NaBaCdAs (space group P4/nmm, no. 129), using the NaBaCdSb cell parameters by hybrid DFT (HSE06) (remark: doubtful) => density of states within about 0.2 eV of the Fermi level 0.496 states/eV per atom
Hf₃ScBi₂ (space group P-4m2, no. 115) by PET-OMat-S (machine-learned potential) => elastic constant C11 111.1 GPa, elastic constant C12 86.16 GPa, elastic constant C13 41.14 GPa, elastic constant C33 208.3 GPa, elastic constant C44 -43.33 GPa
Li₈Cu (space group I4/mmm, no. 139) by BEEF-vdW => density of states within about 0.2 eV of the Fermi level 0.465 states/eV per atom
KReBr₆ (space group R-3, no. 148), (0001) plane strained biaxially by -1% by DFT (r2SCAN) => density of states within about 0.2 eV of the Fermi level 0.506 states/eV per atom, spin polarisation near the Fermi level 99.97 %, largest spin moment on one atom 1.792 μB, energy relative to the unstrained cell 0.670 meV/atom, mean in-plane stress, positive in tension -0.259 GPa
Ta₂CoNiSi₂ (space group R-3m, no. 166) by AM05 (remark: doubtful: it includes the strain energy of another functional's geometry) => formation energy -0.1 eV per atom
LiGaSe₂ (space group P4/nmm, no. 129), Pccm-ordered, unlike-pair fraction 0% by rev-vdW-DF2 => density of states within about 0.4 eV of the Fermi level 0.592 states/eV per atom, energy relative to the Ibam order 290.7 meV/atom
Pb₂MgSe₃ (space group Immm, no. 71) by DFT (PBEsol) => theoretical smallest direct gap 1.046 eV
Ba₂AuO₂F (space group R-3m, no. 166) by DFT (r2SCAN) (remark: doubtful) => hole mass (harmonic mean over directions) 4.090 m_e
Hg₂Cd₃Se₄Te (space group Imm2, no. 44), (100) plane strained biaxially by +2% by HSE12 => theoretical smallest direct gap 0.762 eV
MgHg2ZnTe4 (space group R3m) by DFT (PBEsol) => volume 33 Å³ per atom
RaVF₆ (space group R-3m, no. 166) by LMBJ => largest spin moment on one atom 0.859 μB
Ba₆Re₂N₆O (space group R-3, no. 148) by DFT (PBEsol) => elastic Debye temperature 250.4 K
Sc2HfAs3 (space group I4/mmm) by SCAN+rVV10 => volume 20 Å³ per atom
Ti2Ag2ZnF14 (space group C2/m) by DFT (r2SCAN) (remark: doubtful: the gap is so narrow that the bands may be inverted) => electron effective mass 1.55 electron masses
HfZr7B4N4 (space group Cm) by OFR2 (remark: doubtful: it includes the strain energy of another functional's geometry) => formation energy -1.4 eV per atom
CsMg₃CdAs₃ (space group Pmm2, no. 25) by DFT (PBEsol) => lowest optical phonon at the zone centre (negative if imaginary) 38.51 cm⁻¹